Calculated properties

Q: What does r²SCAN+rVV10 give for F substituting for O in MnPbTeO6 (space group P312) (16.7% F) (remark: not the ground state)?
A: The net spin moment of the cell is 4 μB and the largest spin moment on one atom is 3.692 μB.

Task: estimate the r²SCAN+D3(BJ)-ATM result for the neutral N self-interstitial in carbon nitride imide (HC2N3) (calculated in a cell of 48 atoms).
Answer: net spin moment of the cell 1 μB and largest spin moment on one atom 0.275 μB

Q: What does r²SCAN+D3(BJ)-ATM give for a neutral Zn vacancy (site 3 of 4) in Cd3Zn4O7 (space group Cm) (28-atom cell)?
A: The net spin moment of the cell is 1.991 μB and the largest spin moment on one atom is 0.435 μB.

Task: estimate the PBEsol result for Pt substituting for Ca in CaSnO3 (space group R-3) (1 in 6).
Answer: net spin moment of the cell 2 μB and largest spin moment on one atom 1.208 μB